{"formula": "InGaZnO₄ in a low-density amorphous state at 5.53 g/cm³", "case": "Ga atom (bonded to 4 O; 3.29 Å from the defect) at an O vacancy (charge 0; the missing O was bonded to 1 In, 1 Ga and 1 Zn; nearest metals Ga at 1.5 Å, Zn at 1.7 Å, In at 2.1 Å, Ga at 2.8 Å and Ga at 3.3 Å)", "xc": "r2SCAN", "remark": "not checked against measurements; a learned potential made the glass; with the core hole its sign may differ", "Ga 1s BE shift (initial state only) vs. mean Ga BE of the defect-free film [eV]": -0.08, "initial-state chemical shift of the Ga 1s XPS binding energy from the same atom's defect-free value [eV]": -0.06}